DFT results

Task: estimate the r²SCAN+rVV10 result for hexagonal NbN(10-10) on top of Li2S(110), fit 2 (remark: this method failed a lab check: work of separation).
Answer: work of separation 0.630 J/m²

Task: estimate the r²SCAN+rVV10 result for Fm-3m HfC(100) on P63/mmc Zr(10-10), fit 2.
Answer: work of separation 3.35 J/m², shortest distance across 2.23 Å and contact potential 0.404 eV